DFT results

Task: estimate the DFT (PBEsol) result for the band of the symmetric C-H stretch of CH3 bonded to C (one mode per cell) at the reacting site after the step O-H* + AlEt3 → O-AlEt2* + C2H6 on hydroxylated monoclinic HfO2(-111) with terminal and bridging OH densities of 2.3 and 2.3 nm⁻² respectively (cell covering 1.3 square nanometres) (remark: such values missed their lab check in r2SCAN+rVV10; the product may have lower forms).
Answer: vibrational frequency in the harmonic approximation 2909 cm⁻¹

Q: What does rev-vdW-DF2 give for the band of the bend of OH bonded to Si (mixed with the Si-O stretch of OH bonded to Si; motion of the slab's own bonds; 2 modes per cell) at the reacting site before the step O-HfBr3* + H → O-HfBr2* + HBr (earlier: HfBr4 binds at O-H and loses Br as HBr) on α-cristobalite SiO2(101) with 4.9 single silanols per nm² (1.6 nm² cell) (remark: such values missed their lab check in r2SCAN+rVV10; less sure, as it couples to atoms that were held)?
A: The intensity-weighted mean harmonic frequency is 854 cm⁻¹.

Task: estimate the rev-vdW-DF2 result for the band of the antisymmetric C-H stretch of CH3 bonded to In (2 modes per cell) at the reacting site after the step InMe3 → InMe2* + Me* on bare molybdenum (110) substrate (cell covering 1.1 square nanometres) (remark: such values missed their lab check in r2SCAN+rVV10; the product may have lower forms).
Answer: intensity-weighted mean harmonic frequency 3047 cm⁻¹

Q: What does r2SCAN meta-GGA give for Mg on Ga's site next to Si on Ga's site in wurtzite GaN in P63mc (charge 0, C1 symmetry, local vibrational mode: the 6th highest of 9, mostly of atoms other than the defect's Si, in a phonon gap) (remark: its lab check passed, but had no case like this)?
A: The vibrational frequency in the harmonic approximation is 514 cm⁻¹.

Q: What does PBEsol at r²SCAN's lattice give for the Mn_i-B_Si complex in diamond cubic elemental silicon in Fd-3m (charge 0, Cs but nearly C3v symmetry, local vibrational mode: the highest of 3)?
A: The harmonic wavenumber for a supercell of 64 lattice sites with single-k-point sampling is 648 cm⁻¹.

Task: estimate the HSE06 at r²SCAN's lattice result for the Y_La-Si_La complex in hexagonal lanthanum sesquioxide (charge +1, C1 but nearly Cs symmetry, local vibrational mode: the 2nd highest of 4) (remark: its lab check passed, but had no case like this).
Answer: vibrational frequency in the harmonic approximation 851 cm⁻¹

Q: What does r²SCAN+rVV10 give for a gain peak (mostly the antisymmetric deformation of CH3 bonded to N; the 3rd highest in wavenumber of 3 such) in the infrared difference spectrum (after less before, reacting groups only, field normal to the surface, 20 cm-1 line width) of the step Hf(NMe2)4 → Hf(NMe2)3* + NMe2* on bare ruthenium (0001) substrate (cell covering 1.0 square nanometres) (remark: such values missed their lab check in r2SCAN+rVV10; the product may have lower forms)?
A: The vibrational frequency in the harmonic approximation is 1419 cm⁻¹.

Q: What does DFT (PBEsol) give for the band of the bend of OH bonded to two Zn (mixed with the Mo-O stretch of O bonded to Ga and Mo; the 2nd highest in wavenumber of 3 such; one mode per cell) at the reacting site before the step O-MoO2Cl* + H2O → O-MoO2(OH)* + HCl (earlier: MoO2Cl2 binds at O-H and loses Cl as HCl) on amorphous InGaZnO4 with a surface OH density of 6.9 nm⁻² (cell covering 1.2 square nanometres) (remark: such values missed their lab check in r2SCAN+rVV10; one small patch, and a learned potential made the glass)?
A: The vibrational frequency in the harmonic approximation is 777 cm⁻¹.

Task: estimate the DFT (PBEsol) result for the band of the rock of NH2 bonded to Si (the lower in wavenumber of 2 such; one mode per cell) at the reacting site after the step Ru(chd)(CO)3 → Ru(chd)(CO)2* + CO (chd = 1,3-cyclohexadiene) on β-Si3N4(0001) (NH2: 6.0 nm⁻², NH: 6.0 nm⁻²) (cell covering 1.5 square nanometres) (remark: such values missed their lab check in r2SCAN+rVV10; the product may have lower forms).
Answer: vibrational frequency in the harmonic approximation 831 cm⁻¹

Task: estimate the r²SCAN+rVV10 result for the band of the Si-O stretch of O bonded to two Al and Si (mixed with the bend of OH bonded to two Al; skeletal bend at Si bonded to three C and O; one mode per cell) at the reacting site before the step O-SiMe3* + Al2Me6 → O-Al2Me5* + SiMe4 (earlier: SiMe3(NMe2) binds at O-H and loses NMe2 as HNMe2) on hydroxylated α-Al2O3(0001) with a bridging OH density of 15.3 nm⁻² (cell covering 1.4 square nanometres) (remark: such values missed their lab check in r2SCAN+rVV10).
Answer: vibrational frequency in the harmonic approximation 938 cm⁻¹

Task: estimate the r2SCAN meta-GGA result for B on Ga's site next to a vacancy of As in zinc-blende GaAs in F-43m (charge +1, Cs symmetry, local vibrational mode: the highest of 3).
Answer: vibrational frequency in the harmonic approximation 613 cm⁻¹, harmonic wavenumber for a supercell of 64 lattice sites with single-k-point sampling 621 cm⁻¹ and harmonic vibrational frequency with the defect's ¹¹B replaced by ¹⁰B 641 cm⁻¹

Task: estimate the r2SCAN meta-GGA result for the Si_Ge-Hf_Ge complex in α-quartz germanium(IV) oxide in P3121 (charge 0, C1 symmetry, local vibrational mode: the highest of 9) (remark: its lab check passed, but had no case like this; may lie within the host's longitudinal optical band).
Answer: vibrational frequency in the harmonic approximation 1042 cm⁻¹, harmonic vibrational frequency with silicon-30 substituted for the defect's silicon-28 atom 1033 cm⁻¹ and harmonic LVM frequency with one ¹⁶O located 1.62 Å from the defect Si replaced by ¹⁸O 1034 cm⁻¹

Q: What does r2SCAN meta-GGA give for the S_O-Na_Zn complex in wurtzite zinc monoxide (charge +3, C1 but nearly Cs symmetry, local vibrational mode: the 5th highest of 6 found about its light atoms, in a phonon gap) (remark: its lab check passed, but had no case like this; further local modes may be missing)?
A: The vibrational frequency in the harmonic approximation is 313 cm⁻¹ and the harmonic frequency with ³⁴S substituted for the defect's ³²S is 312 cm⁻¹.

Q: What does PBEsol at r²SCAN's lattice give for Ag on Cd's site next to interstitial H in zinc-blende CdTe in F-43m (charge 0, C3v symmetry, local vibrational mode: the 2nd highest of 2, a bend or wag of H across its bonds to Te and Ag, 2-fold degenerate)?
A: The harmonic wavenumber for a supercell of 64 lattice sites with single-k-point sampling is 401 cm⁻¹.

Task: estimate the RPBE at r²SCAN's lattice result for B on Al's site next to interstitial N in wurtzite AlN in P63mc (charge +1, Cs symmetry, local vibrational mode: the highest of 2, mainly a stretch of N-N) (remark: the ground state's spin is unsure).
Answer: vibrational frequency in the harmonic approximation 1433 cm⁻¹

Q: What does HSE06 at r²SCAN's lattice give for Ga on Zr's site next to Si on Zr's site in monoclinic ZrO2 in P21/c (charge -1, C1 symmetry, local vibrational mode: the highest of 3) (remark: its lab check passed, but had no case like this)?
A: The vibrational frequency in the harmonic approximation is 899 cm⁻¹.

Task: estimate the PBEsol at r²SCAN's lattice result for Cl on C's site next to P on Si's site in 4H-SiC in P63mc (4H polytype, charge +2, Cs symmetry, local vibrational mode: the 2nd highest of 3, mostly of atoms other than the defect's P, in a phonon gap) (remark: its lab check passed, but had no case like this).
Answer: vibrational frequency in the harmonic approximation 668 cm⁻¹